DFT results

decomposition of chemisorbed or physisorbed N(CH3)3 to surface-bound CH3N(CH2)CH3 and H on Al/Ru-terminated RuAl(110) by optB88-vdW//rev-vdW-DF2 (remark: not checked against measurements) => ΔEr (each adsorbed species calculated separately) -0.07 eV
the reaction Rh(CH2CHCH2)(CO)2* + O* → Rh(CH2CHCH2)(CO)* + CO2* on Rh(100) by optB88-vdW//rev-vdW-DF2 (remark: this method puts whole depositions too far uphill) => ΔEr (each adsorbed species calculated separately) 0.44 eV